First-principles data

[transition-state theory on ωB97M-V//r²SCAN+rVV10] amorphous SiO2 surface with an OH density of 4.1 nm⁻², reaction O-[C3H9Si]* + AlMe2(OiPr) → O-AlMe(OiPr)* + [C3H9Si]Me (AlMe2(OiPr) = isopropoxodimethylaluminium) at a full inhibitor layer of (dimethylamino)trimethylsilane (bound by SiMe3(NMe2) + H* → SiC3H9* + C2H7N; 2.8 per nm²), 1.45 nm² periodic slab, gas held at 10 Pa (remark: not checked against measurements; one patch of a glass that a learned potential made; the slab has a lower form; with estimated vibrations): log10 of the rate constant of the reaction from the adsorbed state in s⁻¹ (250 °C) = -6.2
[HISS] corundum (Al2O3), Br_O defect, spin magnetic moments of 2 and 1 μB in charge states +3 and +2, respectively (remark: one charge is never the lowest (negative U); the spin is unsure; such barriers missed their lab check, and real ones can be far lower): classical capture barrier from the configuration-coordinate curves (hole capture at charge +2) = 0.03 eV, Marcus capture barrier (hole capture at charge +2) = 0.03 eV
[r²SCAN+rVV10] a-SiO2 with OH:Si = 1:6 (Si36O75H6 cell), reaction Si-OH + H2 → Si-H + H2O of one molecule with one Si-OH bond, at one 1.6 Å bond picked for a low product, with the attacked Si bonded to 4 O, and the leaving O to 1 H and 1 Si at an angle of 118° to the bond, at the transition state (remark: the glass is a bond-switching model; the highest of 2 saddles): Bader charge of the attacked Si = 3.23 e, Bader charge of the leaving O = -1.42 e, Bader charge of the molecule's attacking H = -0.58 e, Bader charge of the transferred H = 0.53 e
[DD-PBE0 on HSE06 geometries] β-Si3N4 in P63/m, C_Si-C_Si pair, charge +1, spin 1/2, about Cs symmetry, nucleus: Si with 4 N at 1.73 to 1.79 Å, 1.79 Å from the atom with the most spin: net spin on the atom (in its Voronoi cell) = 0.005 electrons
[r2SCAN] amorphous 1:4:1 indium-gallium-zinc oxide, O atom (neighbours Ga at 1.91 Å (which has 4 O), Ga at 2.16 Å (5 O), In at 2.21 Å (5 O), In at 2.23 Å (6 O); 3.27 Å from the defect) at an O vacancy (charge +1; the missing O was bonded to 1 In, 2 Ga and 1 Zn; nearest metals In at 2.1 Å, Ga at 2.4 Å, Zn at 2.6 Å, Ga at 2.8 Å and Zn at 3.2 Å) (remark: a learned potential made the glass; this form is never the stable one in HSE06): net s spin on the atom (in its PAW sphere) = 0.010 electrons, net p spin on the atom (in its PAW sphere) = 0.097 electrons
[ωB97M-V//ωB97X-D3(BJ)] the gas-phase dissociation RuO2H2⁺ (rearranged) → Ru(O)H2 + O⁺ (remark: not checked against measurements): dissociation energy at 0 K = 8.69 eV
[rev-vdW-DF2] Ru(tmm)(CO)3 adsorbed on Ru(0001) precovered with 3.8 NH per nm², 1.59 nm² cell, tmm: trimethylenemethane (remark: this method missed its lab check on clean surfaces; an adsorbed state may be short-lived): adsorption energy (negative if bound) = -2.88 eV, change in adsorption energy from the clean surface (positive if weaker) = 0.52 eV
[r²SCAN+rVV10] bare Mo(110), MoO2Cl2 adsorbed on a full inhibitor layer of hexamethyldisilazane (bound by SiMe3(NHSiMe3) → SiC3H10N* + SiC3H9*; 1.3 per nm²), 1.54 nm² cell (remark: the adsorbed precursor is ionized, so this holds only at about one per cell): shortest distance from the molecule's Mo to an inhibitor's H = 3.11 Å, height of the precursor's Mo above the undisturbed layer's top heavy atom = 1.7 Å, net Bader charge of the adsorbed molecule = -0.43 e
[r²SCAN-D4 on a saddle from the learned potential OrbMol-v2] the gas-phase oxidative addition Pt(CH3)2 + CH4 → PtH(CH3)3 (remark: not checked against measurements; DFT didn't confirm this saddle): transition-state electronic energy relative to the separated reactants (singlet path) = 55.1 kJ/mol
[r²SCAN+rVV10//rev-vdW-DF2] Ir(CH2CHCH2)(CO)2 adsorbed on Ir(211) (remark: the same calculation in rev-vdW-DF2 missed its lab check): formation energy (against Ir(s), CH4(g), H2O(g) and H2(g)) = 3.32 eV
[r2SCAN] N on O's site in amorphous Ga-Zn oxide (Ga:Zn = 2:1), at an O site originally bonded to Ga at 1.89 Å, Ga at 1.93 Å, Ga at 1.96 Å (remark: a learned potential made the glass; not checked against measurements, and a related check on crystals missed; a single hole may be bound too weakly; one site in one model; includes a lasting rearrangement of the glass): effective correlation energy U = -0.12 eV
[ωB97M-V//ωB97X-D3(BJ)] the gas-phase dissociation Ti(OtBu)⁻ → Ti + OtBu⁻ (remark: not checked against measurements; a ground state's spin is unsure): dissociation energy at 0 K = 2.94 eV